Computed values

Calculations on a surface Al atom (bonded to 9 Al, and to N of the adsorbate; 0.1 Å above the adsorbate-free surface's top heavy atom; one of 2 alike) beside reacted NO (split into N (on Al) and O (on Al)) on bare Al(111) slab (surface concentration Γ = 0.91 nm⁻²) with r2SCAN ΔSCF on r2SCAN+rVV10 geometries (remark: its lab check passed, but had no case like this; other products may be lower) yield an EB(Al 2p3/2) (EF = 0, calibrated to one experimental line) of 72.67 eV, a binding energy offset of the aluminum 2p3/2 photoemission peak from the substrate's own peak of 0.02 eV, an initial-state contribution to the Al 2p3/2 core-level shift relative to the substrate peak of -0.16 eV and a final-state component of the Al 2p3/2 CLS (referenced to the substrate line) of 0.18 eV.
Calculations on an Al atom (in C4H10AlO2; bonded to 2 O, and to 3 O of the surface) of the adsorbed product of the step O-AlMe(OiPr)* + H2O2 → O-Al(OMe)(OiPr)* + H2O (earlier: AlMe2(OiPr) monomer binds at O-H and loses Me as CH4) on hydroxylated α-Al2O3(0001) surface with 15.3 bridging OH groups per nm² (surface concentration Γ = 0.73 nm⁻²) with HSE06 ΔSCF on r2SCAN+rVV10 geometries (remark: its lab check passed, but had no case like this; its calibration, in a metal, may not carry over; the product may have lower forms) yield an Al 2p3/2 BE (vs. E_vac of the adsorbate-free surface, one-point calibration to experiment) of 77.59 eV.